Calculated properties

Mn2Fe4CoNi5 (Pmm2), +1% uniaxial strain along [010]; DFT-PBEsol; magnetization M: 1.22 μ_B/atom